Calculated properties

Crystal, Space group, Case, Method, ρ [g/cc], Cohesive energy per atom [eV atom⁻¹]
tetragonal CSe2, I-42d, without spin polarization, DFT-r2SCAN, 4.87, 3.50